DFT results

According to PBEsol, the (100) surface of HfCu2Si2 (space group I4/mmm) (3.7 Å film) has a work function of 4.46 eV.